With rev-vdW-DF2, we obtain for subsurface interstitial N under the Si-terminated NbSi2(10-12) surface (the most weakly bound atom of an adsorbed layer of 9.8 N atoms/nm² (10 per cell), with the others left on the surface, most stable site 2.15 to 4.3 Å deep) (remark: the layer reconstructs the surface, and other reconstructions may be lower) a frequency ν of the softest of the three localized N modes with the host held fixed of 416 cm^-1, a frequency ν of the second stiffest of the three localized N modes with the host held fixed of 501 cm^-1 and a wavenumber ν̃ of the highest of three localised nitrogen vibrations in a static lattice of 841 cm^-1.
Calculations on the transition state for diffusion of N into the Al-terminated RuAl(100) surface (the most weakly bound atom of an adsorbed layer of 5.6 N atoms/nm² (4 per cell), with the others left on the surface, between its most stable site up to 2.15 Å deep and that 2.15 to 4.3 Å deep) with rev-vdW-DF2 yield a frozen-host vibration frequency of the nitrogen atom for the softer of its two modes transverse to the path of 593 cm^-1 and a frozen-host vibration frequency of the nitrogen atom for the harder of its two modes transverse to the path of 720 cm^-1.
Calculations on subsurface interstitial N in stepped Mo(321) (N coverage 5.4 atoms/nm² (3 per cell), most weakly bound atom at its most stable site 2.15–4.3 Å below the surface, the rest staying adsorbed) with rev-vdW-DF2 (remark: a whole plane shifted sideways, so it may depend on the slab's size) yield a frequency ν of the softest of the three localized N modes with the host held fixed of 423 cm^-1, a frequency ν of the second stiffest of the three localized N modes with the host held fixed of 440 cm^-1 and a wavenumber ν̃ of the highest of three localised nitrogen vibrations in a static lattice of 760 cm^-1.